DFT results

According to HSE06, Y on Al's site next to interstitial H in α-Al2O3 (space group R-3c) (in its lowest form at each charge) (remark: not checked against measurements) has a lowest principal value of the force dipole tensor at defect charge q = +1, Fermi level at the top of the valence band (positive when it dilates the crystal) of 22.7 eV, a second-largest principal value of the elastic dipole tensor P_ij at q = +1 with the Fermi level at the valence band edge (positive sign for expansion) of 24.9 eV and a highest elastic dipole principal value for the defect with charge +1, Fermi level at the top of the valence band (expansion positive) of 29.7 eV.
According to r2SCAN, an O atom (bonded to 1 In and 2 Ga; 3.70 Å from the defect) at interstitial H (charge -1; as H on metal; nearest metals In at 1.8 Å, Ga at 2.9 Å, Ga at 3.0 Å, Ga at 3.2 Å and Ga at 3.3 Å) in amorphous In-Ga oxide (In:Ga = 1:1) (remark: not checked against measurements; a learned potential made the glass; usually not the lowest form at this charge; without the cell's charged background, about 0.2 eV higher per unit of positive charge; with the core hole its sign may differ) has an O 1s binding energy shift without final-state effects, relative to the O average in the defect-free film of -0.79 eV and an initial-state O 1s core-level binding energy shift relative to the same atom in the defect-free structure of -0.14 eV.
According to RPBE on r²SCAN geometries, aluminum interstitial in amorphous TiB2 (relaxed from the largest voids, site-averaged) (remark: not checked against measurements; a learned potential made the glass; the glass settled further at some sites; an estimate, as the glass settled further at some sites) has a dissolution energy relative to bulk Al of 0.14 eV.
According to transition-state theory with Eckart tunneling on PBE0-D3(BJ)//ωB97X-D3(BJ), the gas-phase ligand exchange IrHF5 + AlH3 → IrH2F4 + AlH2F (remark: not checked against measurements; in ωB97M-V at 300 °C it's limited by collisions, so only an upper bound; needs a change of spin, so may be far slower; overstated, as the saddle lies below the reactants; a path in another spin may be far faster; strong spin-orbit coupling is left out) has a quartet-channel log₁₀[k_HPL/(cm³ molecule⁻¹ s⁻¹)] at 100 °C of -9.4, a quartet-channel log₁₀[k_HPL/(cm³ molecule⁻¹ s⁻¹)] at 200 °C of -9.3, a quartet-channel log₁₀[k_HPL/(cm³ molecule⁻¹ s⁻¹)] at 300 °C of -9.3 and a quartet-channel log₁₀[k_HPL/(cm³ molecule⁻¹ s⁻¹)] at 400 °C of -9.2.